Calculated properties

r2SCAN run on SrLa2O4 (space group Pnma) finished: modulus of rigidity (G) = 43 GPa, tensile modulus = 112 GPa
r2SCAN run on FeHf₃Si₃ (space group C2/m, #12) finished: modulus of rigidity (G) = 103 GPa, tensile modulus = 252 GPa
r2SCAN run on Al₃Pd₄Ge (space group R3, #146) finished: modulus of rigidity (G) = 70 GPa, tensile modulus = 183 GPa
r2SCAN run on Ni₉Li₅P₇ (space group P-6, #174) finished: modulus of rigidity (G) = 70 GPa, tensile modulus = 180 GPa
r2SCAN+U+rVV10 run on Mn₂CuO₆ (space group P-31m, #162) finished: modulus of rigidity (G) = 79 GPa, tensile modulus = 205 GPa
r2SCAN run on Sr3GaGe3 (space group C2/m) finished: modulus of rigidity (G) = 28 GPa, tensile modulus = 69 GPa
r2SCAN run on ZnHf₂Sb₃ (space group P-4m2, #115) finished: modulus of rigidity (G) = 55 GPa, tensile modulus = 138 GPa
r2SCAN run on Fe₅SiB₂ (space group I4/mcm, #140) finished: modulus of rigidity (G) = 126 GPa, tensile modulus = 314 GPa
r2SCAN+rVV10 run on SrSI (space group C2/m, #12) finished: modulus of rigidity (G) = 8 GPa, tensile modulus = 21 GPa
r2SCAN run on PtRh₂₃Nb₈ (space group P4/mmm, #123) finished: modulus of rigidity (G) = 159 GPa, tensile modulus = 399 GPa
r2SCAN run on 2H delafossite AlAgO₂ finished: modulus of rigidity (G) = 64 GPa, tensile modulus = 171 GPa
r2SCAN run on TiGeSi (space group Fdd2) finished: modulus of rigidity (G) = 107 GPa, tensile modulus = 254 GPa
r2SCAN run on ilmenite NaBiO3 (space group R-3) finished: modulus of rigidity (G) = 32 GPa, tensile modulus = 82 GPa
r2SCAN+rVV10 run on antiperovskite AuCa₃N finished: modulus of rigidity (G) = 33 GPa, tensile modulus = 84 GPa
r2SCAN run on In₅Hf₃ (space group Cmmm, #65) finished: modulus of rigidity (G) = 49 GPa, tensile modulus = 126 GPa
r2SCAN run on V8NH2 (space group C2/m) finished: modulus of rigidity (G) = 68 GPa, tensile modulus = 183 GPa
r2SCAN+D4 run on SbTe (space group P-3m1, #164) finished: modulus of rigidity (G) = 20 GPa, tensile modulus = 49 GPa
r2SCAN run on Ta₃Dy₂Ge₄ (space group P2₁/c, #14) finished: modulus of rigidity (G) = 95 GPa, tensile modulus = 234 GPa
r2SCAN+D4 run on BiSe₂ (space group C2/m, #12) finished: modulus of rigidity (G) = 14 GPa, tensile modulus = 36 GPa
r2SCAN run on Tb6FeBi2 (space group P-62m) finished: modulus of rigidity (G) = 30 GPa, tensile modulus = 77 GPa
r2SCAN+rVV10 run on ZrCoBi (space group F-43m) finished: modulus of rigidity (G) = 72 GPa, tensile modulus = 184 GPa
r2SCAN+rVV10 run on Pt₂Te (space group P6₃/mmc, #194) finished: modulus of rigidity (G) = 48 GPa, tensile modulus = 132 GPa
r2SCAN run on RbMo6Se7 (space group R-3) finished: modulus of rigidity (G) = 14 GPa, tensile modulus = 37 GPa
r2SCAN run on Cu₈Ge₃ (space group C2/m, #12) finished: modulus of rigidity (G) = 41 GPa, tensile modulus = 113 GPa